First-principles data

one Li atom on defect-free freestanding single-layer 1H-WS2 by rev-vdW-DF2 on r²SCAN+rVV10 geometries (remark: the same calculation in r2SCAN+rVV10 missed its lab check) → binding energy (at its deepest site, against the free atom, positive if bound) 1.29 eV, energy relative to the free atom (at the transition state for passing through) 3.45 eV
single Pd adatom on free-standing pristine monolayer h-BN under 4% biaxial tensile strain by RPBE on r²SCAN+rVV10 geometries (remark: the same calculation in r2SCAN+rVV10 missed its lab check) → binding energy (at its deepest site, against the free atom, positive if bound) 0.67 eV, energy relative to the free atom (at the transition state for passing through) 5.61 eV
free-standing h-BN monolayer with one B vacancy, the 3 atoms bordering it swapped for O, plus one Cs adatom by RPBE on r²SCAN+rVV10 geometries (remark: the same calculation in r2SCAN+rVV10 missed its lab check) → binding energy (at its deepest site, against the free atom, positive if bound) -0.01 eV, energy relative to the free atom (at the transition state for passing through) 6.79 eV, energy relative to an adatom on the pristine sheet (at its deepest site) -0.09 eV, energy relative to an adatom on the pristine sheet (at the transition state for passing through) 6.70 eV
individual K atom on a free-standing 1H-MoSe2 monolayer in which O occupies one Se site of the upper Se plane by RPBE on r²SCAN+rVV10 geometries (remark: the same calculation in r2SCAN+rVV10 missed its lab check) → binding energy (at its deepest site, against the free atom, positive if bound) 1.36 eV, energy relative to the free atom (at the transition state for passing through) 6.42 eV, energy relative to an adatom on the pristine sheet (at its deepest site) -0.50 eV, energy relative to an adatom on the pristine sheet (at the transition state for passing through) 7.28 eV
isolated Y atom on substrate-free 1H-WS2 single layer with a same-side S vacancy pair on nearest-neighbour sites of the upper face by r²SCAN+rVV10 (remark: this method missed its lab check) → binding energy (at its deepest site, against the free atom, positive if bound) 5.60 eV, energy relative to the free atom (at the transition state for passing through) 0.34 eV, energy relative to bulk Y (at its deepest site) -1.26 eV, energy relative to bulk Y (at the transition state for passing through) 4.68 eV, energy relative to an adatom on the pristine sheet (at its deepest site) -3.62 eV, energy relative to an adatom on the pristine sheet (at the transition state for passing through) 2.32 eV
isolated Sb atom on substrate-free 1H-WS2 single layer with a same-side S vacancy pair on nearest-neighbour sites of the upper face by HSE06+rVV10 on r²SCAN+rVV10 geometries (remark: the same calculation in r2SCAN+rVV10 missed its lab check) → binding energy (at its deepest site, against the free atom, positive if bound) 3.57 eV, energy relative to the free atom (at the transition state for passing through) 3.63 eV, energy relative to an adatom on the pristine sheet (at its deepest site) -3.29 eV, energy relative to an adatom on the pristine sheet (at the transition state for passing through) 3.91 eV
Pt adatom on free-standing bicrystalline graphene with a pentagon-heptagon tilt boundary, θ = 21.8° by RPBE on r²SCAN+rVV10 geometries (remark: the same calculation in r2SCAN+rVV10 missed its lab check) → binding energy (at its deepest site, against the free atom, positive if bound) 1.68 eV, energy relative to the free atom (at the transition state for passing through) 2.99 eV, energy relative to an adatom on the pristine sheet (at its deepest site) -0.59 eV, energy relative to an adatom on the pristine sheet (at the transition state for passing through) 4.08 eV
lone V atom on a substrate-free pristine 1T-PtSe2 single layer by rev-vdW-DF2 on r²SCAN+rVV10 geometries (remark: the same calculation in r2SCAN+rVV10 missed its lab check) → binding energy (at its deepest site, against the free atom, positive if bound) 4.52 eV, energy relative to the free atom (at the transition state for passing through) -2.80 eV